DFT results

Formula  Space group  Case  Theory  Remark  Result
K3NaO2  P-3m1  -  PBEsol  -  density 1.781 g/cm³; mean distance to the nearest neighbour 2.467 Å; lattice constant a 7.830 Å; mean distance from Na to its 3 nearest neighbours 2.358 Å; mean distance from K to its 3 nearest neighbours 2.578 Å
tetragonal intermetallic CoCu3Al(110) surface  I4mm  film thickness 7.5 Å  HSE06  doubtful: the result may owe much to the strain of another method's geometry  largest spin moment on one atom 2.264 μB
ScHf2Al9  P4/mmm  Pb substituting for Al (site 4 of 4), 1 in 36  mBEEF  -  density of states within about 0.4 eV of the Fermi level 0.374 states/eV per atom
tetragonal calcium cobalt platinum nitride (Ca2CoPtN)  P4/mmm  -  PBEsol+DMFT  -  largest lasting moment of a d shell in the paramagnet 1.496 μB; largest instantaneous moment of a d shell 1.889 μB
trigonal CGe3Si2(11-20) surface  P3m1  film thickness 9.3 Å  HSE06  doubtful: the gap is so narrow that the bands may be crossed or inverted  calculated band gap 0.14 eV
monoclinic intermetallic La2Ru2Al  C2/c  -  HSE06  -  formation energy -0.49 eV per atom
scheelite-type IO4Rb(001) surface  -  film thickness 12.9 Å  r2SCAN  doubtful: two programs disagree under PBEsol  calculated band gap 3.33 eV
cubic rhodium tin antimonide (Rh6SnSb)  Fm-3m  neutral Rh vacancy defect (Vac_Rh), 32-site supercell  PBEsol+DMFT  -  largest lasting moment of a d shell in the paramagnet 0.118 μB; largest instantaneous moment of a d shell 1.249 μB
Ti4O5  I4/m  -  LAK  -  density of states within about 0.4 eV of the Fermi level 0.509 states/eV per atom
Ag2AlTe3  Cc  (010) surface, 19.9 Å film  r2SCAN  -  mean distance to the nearest neighbour 2.645 Å; distance between the film's outermost nuclei 18.84 Å; shortest distance between two atoms 2.549 Å
orthorhombic GePSbZn  I212121  -  PBEsol  -  shear modulus (Hill average) 35.16 GPa; Young's modulus (Hill average) 89.17 GPa; highest zone-centre vibration of the computed cell 327.9 cm⁻¹; energy of mixing from ZnGeP2 and ZnGeSb2 in the I-42d structure 61.99 meV/atom; Poisson's ratio (Hill average) 0.268; longitudinal speed of sound in a polycrystal 4.659 km/s
cubic intermetallic HfFeRhIn  F-43m  neutral Hf antisite on the In site (Hf_In), 32-site supercell  PBEsol+DMFT  -  largest lasting moment of a d shell in the paramagnet 0.425 μB; largest instantaneous moment of a d shell 1.766 μB